Computed values

compound	symmetry	system	theory	remark	result
beta-Mg2V2O7	-	+1% [010] uniaxial strain	DFT (PBEsol)	doubtful	conduction-band effective mass 5.03 m0
Sc3IrZn2	No. 123	-	DFT (LDA)	-	N(E) within ~0.2 eV of EF 0.721 states/eV per atom
FeRu5Sn6	No. 12	-	DFT (r2SCAN)	-	aggregate compressional wave velocity VP 5.029 km s⁻¹; aggregate shear-wave velocity VS 2.636 km s⁻¹; elastic-constant Debye temperature TD 326.2 K
MgHfYAg	No. 99	-	PET-MAD-S 1.6 (machine-learned potential)	-	elastic modulus C44 47.84 GPa; Poisson's ratio from the Hill-averaged bulk and shear moduli 0.273; aggregate compressional wave velocity VP 3.645 km s⁻¹; aggregate shear-wave velocity VS 2.039 km s⁻¹; elastic-constant Debye temperature TD 237.8 K
Co2Rh3NiAl6	No. 6	-	DFT (PBEsol)	-	N(E) within ~0.4 eV of EF 0.441 states/eV per atom
Ga2Al4AsBi5	P3m1	+2% biaxial strain in the (11-20) plane	MACE-MPA-0 (machine-learned potential)	-	volume per atom 31.9 Å^3/atom
MgCd2ZnTe4	No. 160	R3m-type order, 10% pairs of dissimilar atoms	DFT (LDA)	doubtful: it includes the strain energy of another functional's geometry	energy difference ΔE with respect to the R3m arrangement having 40% dissimilar-atom pairs 0.662 meV/atom
TiRuRhIn	No. 216	-	DFT (r2SCAN)	-	N(E) within ~0.2 eV of EF 0.138 states/eV per atom; shear modulus (VRH average) 98.34 GPa; Hill-averaged Young's modulus 254.4 GPa; elastic modulus C11 328.2 GPa; elastic modulus C12 143.6 GPa; elastic modulus C44 102.6 GPa
C16H22Br6F2As2Sn	No. 2	-	optB86b-vdW	doubtful: it includes the strain energy of another functional's geometry	formation energy from the elements -0.25 eV/atom
Pb7SSe5Te	R3m	+1.5% uniaxial strain along [0001]	DFT (r2SCAN)	-	total energy per atom referenced to zero strain 1.015 meV/atom; applied uniaxial stress (σ > 0 for tension) 0.746 GPa
CoPtNiSi6	P3m1	-	MACE-MPA-0 (machine-learned potential)	-	formation energy from the elements -0.41 eV/atom
Be2STe	Pmc21	-	DFT (PBEsol)	-	calculated bandgap energy 2.08 eV
Hf4ZrSnN8	Amm2	+1.2% uniaxial strain along [010]	hybrid DFT (HSE06)	-	calculated bandgap energy 1.03 eV
TaCo6Ag5	No. 65	-	PET-OMat-S (machine-learned potential)	-	shear modulus (VRH average) 50.71 GPa; Hill-averaged Young's modulus 134.1 GPa; Poisson's ratio from the Hill-averaged bulk and shear moduli 0.322; aggregate compressional wave velocity VP 4.314 km s⁻¹; aggregate shear-wave velocity VS 2.209 km s⁻¹; elastic-constant Debye temperature TD 303.5 K
Cu3AuSn6	No. 166	-	PET-OMat-S (machine-learned potential)	-	formation energy from the elements -0.05 eV/atom
W3NbAl2N2	No. 156	-	AM05	doubtful: it includes the strain energy of another functional's geometry	formation energy from the elements -0.32 eV/atom
CsBe4Sb3	No. 123	lattice fixed to that of CsBe4As3	DFT (r2SCAN)	-	elastic modulus C33 120.6 GPa; elastic modulus C44 44.95 GPa; Poisson's ratio from the Hill-averaged bulk and shear moduli 0.329; aggregate compressional wave velocity VP 4.826 km s⁻¹; aggregate shear-wave velocity VS 2.438 km s⁻¹; elastic-constant Debye temperature TD 305.5 K
CuAl2-type Ta2Ni	I4/mcm	-	SOGGA	-	N(E) within ~0.2 eV of EF 0.970 states/eV per atom
Mg2CuInSe4	No. 1	P1-type order, 50% pairs of dissimilar atoms	DFT (r2SCAN)	-	formation energy from the elements -0.98 eV/atom
Nd2MnIr2	No. 12	-	DFT (PBEsol)	-	mean distance between the neodymium site and the 15 closest atoms 3.260 Å
Mn5Pt	No. 189	-	DFT (PBEsol)	-	volume per atom 11.1 Å^3/atom
ScAg2O4	I41/a	-1.5% uniaxial strain along [001]	DFT (r2SCAN)	-	lattice parameter a 5.771 Å; lattice parameter c 9.665 Å; mass density 6.699 g cm⁻³; average nearest-neighbor distance 2.091 Å; d_min(O–first shell) 2.067 Å; largest O–ligand distance in the first coordination shell 2.302 Å
Ti4PbSiN2	No. 10	-	HISS	-	compression modulus 178 GPa
CsKH2Br4	No. 97	-	OFR2	-	formation energy from the elements -1.20 eV/atom
CuMoO4	No. 125	-	DFT (r2SCAN)	-	optical reflectance for 589 nm light 20.90 %; n at 589 nm 2.599; extinction coefficient k at 589 nm 0.436; n at 193 nm 2.138
NbW4Mo5	P4/mmm	+2% uniaxial strain along [001]	DFT (r2SCAN)	doubtful	total energy per atom referenced to zero strain 8.445 meV/atom
UCoGa5	No. 123	+3% [001] uniaxial strain	DFT (r2SCAN)	-	frequency of the lowest Γ-point optical mode (negative values denote imaginary frequencies) 101.8 cm-1
LiLa2FeO6	No. 148	-1% biaxial strain parallel to (11-20)	hybrid DFT (HSE06)	not the ground state; doubtful	conduction-band effective mass 1.55 m0
Co2Al3	P-3m1	-	DFT (PBEsol)	-	formation energy from the elements -0.44 eV/atom
C11H15CuCl2N2O2	No. 1	lattice fixed to that of C11H15AuCl2N2O2	GW (G₀W₀@r²SCAN)	-	calculated bandgap energy 2.66 eV
ordered Al0.5In2.5Zr2	No. 123	-	DFT (PBEsol)	-	volume per atom 21.3 Å^3/atom
BaSrMgGa2As4	No. 8	-	DFT (r2SCAN)	-	volume per atom 25.0 Å^3/atom